With HSE06 on r²SCAN+rVV10 geometries, we obtain for the 180° domain wall on (010) in polar orthorhombic (Pca21) HfO2 (with the tetragonal pattern kept and the polar layers in register, at -2% biaxial strain across the polar axis) (remark: not checked against measurements) a domain-wall energy of 451.9 mJ/m² and an Em of the whole wall for one step, with O retained in its cation tetrahedron of 40.3 mJ/m². Calculations on an O vacancy near the interface of amorphous HfO2 on amorphous InGaZn4O7 (2.0 Å into the amorphous InGaZn4O7 from interface 2, at a site bonded to 1 Ga + 1 In + 2 Zn) with HISS (remark: one site in one model; one charge is only metastable; the glass itself may hold the carrier; the defect moves or rebonds away from this site; includes a wider rearrangement of the stack; a lower structure may be missing; the same calculation in HSE06 missed its lab check) yield an E(+2/0) − EV, with EV of amorphous InGaZn4O7 of 3.50 eV. Calculations on Rh(CO)2 on the Al/Rh-terminated (110) surface of RhAl with RPBE//rev-vdW-DF2 (remark: the same calculation in rev-vdW-DF2 missed its lab check) yield an E_form using solid Rh and CH4, H2O and H2 gases as references of 2.83 eV. Calculations on H in an interstitial position next to a substitutional Zn impurity in elemental silicon-I (charge 0, spin 1/2, about C1 symmetry, nucleus: Si with 4 Si at 2.36 to 2.37 Å, 7.77 Å from the atom with the most spin) with DD-PBE0 on HSE06 geometries (remark: probably depends on the cell's size; the isotropic part lacks core polarization) yield an isotropic hyperfine interaction with the ²⁹Si nucleus of -6.42 MHz and an anisotropic ²⁹Si hyperfine constant b (A∥ = a + 2b) of -3.48 MHz. With transition-state theory on rev-vdW-DF2//r²SCAN+rVV10, we obtain for the reaction O-[C4H12NSi]* + HfCl4 → O-HfCl3* + [C4H12NSi]Cl at a full inhibitor layer of bis(dimethylamino)dimethylsilane (bound by SiMe2(NMe2)2 + H* → SiC4H12N* + C2H7N; 0.7 per nm²) on methylated a-SiO2 slab modeling SiOCH, bearing 2.8 Si-CH3 groups and 1.4 OH groups per nm² (1.45 nm² cell, gas at 10 Pa) (remark: not checked against measurements; one patch of a glass that a learned potential made; the slab may have a lower form; with estimated vibrations) a log10(r_net / s⁻¹) per site at 150 °C, competing reactions neglected of -16.9, a log10(r_net / s⁻¹) per site at 250 °C, competing reactions neglected of -13.7 and a log10(r_net / s⁻¹) per site at 350 °C, competing reactions neglected of -11.5. With LDA + Landauer transport, we obtain for Mo at the Σ9 symmetric tilt GB in fcc Cu with boundary plane (221) and tilt axis [1-10] (substituting for Cu, 1.3 solute atoms per nm²) (remark: the same calculation in r2SCAN missed its lab check on pure metals' clean boundaries; what a magnetic solute adds depends strongly on the functional; the functionals differ on the solute's moment; may not be converged; its magnetic state is unsure) an increase in resistance-area product over the clean boundary of 0.313 fΩ m², a resistance–area product (RA) of 0.556 fΩ m², an average probability of electron reflection of 38.8 % and a conductance per area from the Landauer formula of 0.6977 ×10¹⁵ S/m². With scalar-relativistic r²SCAN, we obtain for the zirconium–cesium neutral-atom pair in isolation (lowest electronic state found) an E_HOMO at R = 0.35 Å of -4.22 eV, an E_HOMO at R = 0.4 Å of -3.64 eV, an E_HOMO at R = 0.45 Å of -3.70 eV, an E_HOMO at R = 0.5 Å of -4.26 eV, an E_HOMO at R = 0.6 Å of -2.83 eV and an E_HOMO at R = 0.7 Å of -3.08 eV. With RPBE//r²SCAN+rVV10, we obtain for the reaction AlMe2(OiPr) → AlMe(OiPr)* + Me* (dissociative adsorption) on clean (0001) face of β-Si3N4 (1.50 nm² cell) (remark: not checked against measurements) an adsorption energy before reaction (negative if bound) of -3.27 eV, an energy of reaction, from isolated reactants to product of -4.36 eV and a ΔE_rxn from the separated reactants to the product, at the most favourable site found of -4.53 eV. With r2SCAN, we obtain for an O atom (bonded to 1 Ga and 3 Zn; 3.67 Å from the defect) at an O vacancy (charge 0; the missing O was bonded to 1 Ga and 3 Zn; nearest metals Zn at 2.1 Å, Zn at 2.1 Å, Zn at 2.5 Å, Ga at 2.6 Å and Ga at 3.1 Å) in amorphous In-Ga-Zn oxide (In:Ga:Zn = 1:3:6) (remark: such values missed their lab check; a learned potential made the glass) a ¹⁷O C_Q of 2.81 MHz and a η (EFG) of 0.73. With optB88-vdW//r²SCAN+rVV10, we obtain for the reaction C2H3O2* + H2O → AcOH + OH* at a full inhibitor layer of acetic acid (bound by AcOH + OH* → C2H3O2* + H2O; 3.9 per nm²) on non-crystalline Ta2O5 with 4.7 surface OH groups per square nanometer (1.27 nm² cell) (remark: r2SCAN+rVV10 missed its lab check on layers' densities and losses; one patch of a glass that a learned potential made; the reference surface relaxed to a lower form; the slab has a lower form) a transition-state energy relative to the separated reactants of -0.91 eV, a reaction energy before product desorption, relative to the separated reactants of -0.92 eV, an energy of the separated products relative to the separated reactants of 0.54 eV and an energy cost of desorbing the volatile by-product of 1.46 eV. Calculations on the 12 non-hydroxyl O atoms (those within 4 Å of the defect) at interstitial H (charge +1; as a hydroxyl; nearest metals Zn at 2.5 Å, Ga at 2.6 Å, In at 2.6 Å, Zn at 2.9 Å and In at 3.1 Å) in a-InGaZnO4 model prepared by cooling at 270 K/ps with r2SCAN (remark: not checked against measurements; a learned potential made the glass; without the cell's charged background, about 0.2 eV higher per unit of positive charge) yield a mean initial-state O 1s core-level shift (CLS) in binding energy vs. the same atoms without the defect of 0.04 eV. With ωB97M-V//ωB97X-D3(BJ), we obtain for the gas-phase dissociation IrCp(py)⁺ (rearranged) → IrCp⁺ + pyridine (py: pyridine) (remark: not checked against measurements) a ΔE of dissociation at 0 K of 3.22 eV. Calculations on HfCl4 adsorbed on a full inhibitor layer of N,N-dimethylaniline (bound by PhNMe2 → C8H10N* + ½ H2; 1.9 per nm²), less one molecule per cell, on pristine Ru(0001) (1.57 nm² cell) with transition-state theory on optB88-vdW//r²SCAN+rVV10 (remark: not checked against measurements; with estimated vibrations) yield an Arrhenius activation energy for molecular desorption (250 °C) of 2.77 eV, a log10 of the molecular desorption rate constant in s⁻¹ at 150 °C of -15.4, a log10 of the molecular desorption rate constant in s⁻¹ at 250 °C of -9.1 and a log10 of the molecular desorption rate constant in s⁻¹ at 350 °C of -4.8. With optB88-vdW//r²SCAN+rVV10, we obtain for HfCl4 adsorbed on a full inhibitor layer of CF3COOH (bound by CF3COOH → C2OF3* + O* + ½ H2; 3.4 per nm²), less one molecule per cell, on bare W(110) (1.48 nm² cell) (remark: not checked against measurements) an energy change on adsorption of the intact molecule (negative if bound) of -1.23 eV. Calculations on the loss of one H atom from adsorbed TiH(NH2)Cl to the N/Ti-terminated TiN(100) surface, leaving Ti(NH2)Cl* and H* with r²SCAN+rVV10//rev-vdW-DF2 (remark: this method puts whole depositions too far uphill) yield a ΔE of reaction with adsorbates at infinite separation of 0.79 eV. With LAK on r²SCAN geometries, we obtain for the O atom (of those within 4 Å) whose 1s level changes most at an O vacancy holding one H (charge -1; with two electrons trapped on metals) in In-Zn-O in the amorphous phase (In:Zn at. ratio 2:1) (remark: such values missed their lab check; a learned potential made the glass; most sites may ionize in a larger cell; some sites aren't minima in HSE06; most sites include a lasting rearrangement of the glass; most sites are probably less stable than at charge +1) a mean abs(C_Q) of ¹⁷O over 4 sites of 3.46 MHz, a lowest absolute value of C_Q(¹⁷O) across 4 sites of 2.59 MHz, a ¹⁷O C_Q magnitude (max of 4 sites) of 4.79 MHz and a standard deviation (1σ) of the magnitude of the ¹⁷O quadrupolar coupling constant C_Q over 4 sites of 0.99 MHz.